DFT results

CaGaMgO6Ta (space group Pc) | r2SCAN | theoretical density 6.30 g/cc | energy relative to competing phases 81 meV per atom | energy of cohesion 6.05 eV atom⁻¹